Computed values

At the HSE06 on r2SCAN geometries level, an O atom (bonded to 1 In and 2 Zn; to 2 In and 2 Zn without the defect; 1.74 Å from the defect) at an O vacancy holding two H (charge +2; as one H on metal and a hydroxyl; the missing O was bonded to 2 In and 2 Zn; nearest metals Zn at 1.9 Å, Zn at 2.0 Å, In at 2.3 Å, In at 2.7 Å and Ga at 3.5 Å) in amorphous InGaZnO4 of low density (5.24 g/cm³) (remark: such values missed their lab check; a learned potential made the glass; the sign means little, as η is near 1) shows a quadrupole coupling C_Q of ¹⁷O of -4.23 MHz.